{"compound": "Sr4Ir6O19", "space_group": "#197", "system": "193Ir Mössbauer spectrum", "method": "DFT (r2SCAN)", "quadrupole splitting ΔE_Q of Ir [mm/s]": -3.09, "zz component of the Ir electric-field-gradient tensor in its principal axis system [×10²¹ V/m²]": -20.0, "Ir quadrupolar asymmetry parameter η_Q": 0.05}
{"compound": "NiRh2Ir", "space_group": "I4/mmm", "system": "193Ir Mössbauer spectrum", "method": "DFT (r2SCAN)", "quadrupole splitting ΔE_Q of Ir [mm/s]": -0.56, "zz component of the Ir electric-field-gradient tensor in its principal axis system [×10²¹ V/m²]": -3.61, "Ir quadrupolar asymmetry parameter η_Q": 0.03}
{"compound": "HfTi2Ir", "space_group": "Immm", "system": "193Ir Mössbauer spectrum", "method": "DFT (r2SCAN)", "quadrupole splitting ΔE_Q of Ir [mm/s]": 3.43, "zz component of the Ir electric-field-gradient tensor in its principal axis system [×10²¹ V/m²]": 22.1, "Ir quadrupolar asymmetry parameter η_Q": 0.20}
{"compound": "Y2ZrIr2In3", "space_group": "#38", "system": "193Ir Mössbauer spectrum", "method": "DFT (r2SCAN)", "quadrupole splitting ΔE_Q of Ir [mm/s]": 4.45, "zz component of the Ir electric-field-gradient tensor in its principal axis system [×10²¹ V/m²]": 27.2, "Ir quadrupolar asymmetry parameter η_Q": 0.62}
{"compound": "Sr2Rh4AuSn3", "space_group": "#115", "system": "197Au Mössbauer spectrum", "method": "DFT (r2SCAN)", "quadrupole splitting ΔE_Q of Au [mm/s]": 0.08, "zz component of the Au electric-field-gradient tensor in its principal axis system [×10²¹ V/m²]": 0.76, "Au quadrupolar asymmetry parameter η_Q": 0.00}
{"compound": "Y2Au2Sn", "space_group": "#127", "system": "197Au Mössbauer spectrum", "method": "DFT (r2SCAN)", "quadrupole splitting ΔE_Q of Au [mm/s]": -1.43, "zz component of the Au electric-field-gradient tensor in its principal axis system [×10²¹ V/m²]": -13.0, "Au quadrupolar asymmetry parameter η_Q": 0.45}
{"compound": "Sr2Au2In3", "space_group": "#12", "system": "197Au Mössbauer spectrum", "method": "DFT (r2SCAN)", "quadrupole splitting ΔE_Q of Au [mm/s]": 1.20, "zz component of the Au electric-field-gradient tensor in its principal axis system [×10²¹ V/m²]": 10.7, "Au quadrupolar asymmetry parameter η_Q": 0.56}
{"compound": "Zr2IrPd", "space_group": "#38", "system": "193Ir Mössbauer spectrum", "method": "DFT (r2SCAN)", "quadrupole splitting ΔE_Q of Ir [mm/s]": 3.07, "zz component of the Ir electric-field-gradient tensor in its principal axis system [×10²¹ V/m²]": 19.0, "Ir quadrupolar asymmetry parameter η_Q": 0.55}